Simulation summary

Crystal; Symmetry; System; Method; Result
Sn2Bi2S5; Pnma; -; r2SCAN meta-GGA; E_f -0.42 eV per atom
NiPtZn2; P4/mmm; (110) surface, no spin; r2SCAN meta-GGA; work function 4.72 eV
BeB12H12; I4/mcm; -; HSE06 hybrid DFT; calculated direct gap Eg^dir 6.73 eV
HfPt3Ag2Se6; P-3m1; -; r2SCAN+rVV10; E_f -0.61 eV per atom